First-principles data

Q: What does RPBE//rev-vdW-DF2 give for the reaction Al(C2H5)3* → Al(C2H5)2* + C2H5* on Al/Ni-terminated NiAl(110) precovered with 5.3 C2H5 per nm² (surface cell area 0.94 nm²) (remark: the layer rearranges into a lower form than its reference; an adsorbed state may be short-lived; counts from the reactant's rearranged layer; the top may be too high, as its layer is in a higher form than the reactant's; the reactant is unbound in this method, so this means little)?
A: The activation barrier from the adsorbed reactant is 3.74 eV.

Q: What does RPBE//rev-vdW-DF2 give for the reaction SiF2I2* → SiFI2* + F* on Si-terminated tetragonal WSi2(112) (remark: a lower path, on which other bonds change too, may exist; the reactant is unbound in this method, so this means little)?
A: The activation barrier from the adsorbed reactant is 1.11 eV.

Q: What does optB88-vdW//rev-vdW-DF2 give for MoCl4(ads) → MoCl3(ads) + Cl(ads) on Mo(110) at a Cl precoverage of 5.3 nm⁻² (surface cell area 1.12 nm²) (remark: the same calculation in rev-vdW-DF2 missed its lab check on clean surfaces' barriers; the layer rearranges into a higher form than its reference, and a lower one may exist; it may split as it lands; further bonds break past the saddle)?
A: The activation barrier from the adsorbed reactant is 0.71 eV.

Task: estimate the RPBE//rev-vdW-DF2 result for the reaction (CH3)3CNH2* → CH3C(CH2)(CH3)NH2* + H* on Ir(111) precovered with 11.6 F per nm² (1.03 nm² cell).
Answer: activation barrier from the adsorbed reactant 0.60 eV and energy of the transition state less that on the clean surface, both relative to the gas -1.33 eV